With SOGGA, we obtain for the Br(Cl) defect in Rb2NbCl6 (Fm-3m) (substituted fraction x = 1/24) (remark: doubtful: it includes the strain energy of another functional's geometry) a substitution energy E_sub of 0.4 eV.

Calculations on the Au(Pd) defect (next to 4 Nb and 8 Pd) in ScNbPd6 (P4/mmm) (substituted fraction x = 1/24) with HSE yield a substitution energy E_sub of 1.1 eV.

Calculations on Sn substituting for Sb (next to 1 Ga and 3 In) in InGa2AsSb2 (P3m1) (1 in 8) with DFT-LDA (remark: doubtful: it includes the strain energy of another functional's geometry) yield a substitution energy E_sub of 0.4 eV.

Calculations on the Bi(As) defect in Pd7ZnAs2Te2 (I4/mmm) (substituted fraction x = 1/4) with HSE (remark: doubtful: it includes the strain energy of another functional's geometry) yield a substitution energy E_sub of 0.6 eV.

Calculations on the Mo(As) defect in Co2AsO4Cl (P2_1/m) (substituted fraction x = 1/4) with r²SCAN+rVV10 yield a substitution energy E_sub of -1.8 eV.

With GGA-PBEsol, we obtain for Si substituting for Ga in Ca4Ag2InGa (R-3m) (1 in 4) a substitution energy E_sub of -0.1 eV.

With GGA-PBEsol, we obtain for the Na(Si) defect in Zn2SiO4 phase II (substituted fraction x = 1/6) a substitution energy E_sub of 11.0 eV.

Calculations on the Fe(Ni) defect (site 1 of 2) in Ni3AgAl4 (P4/mmm) (substituted fraction x = 1/12) with GAM (remark: doubtful: it includes the strain energy of another functional's geometry) yield a substitution energy E_sub of 0.9 eV.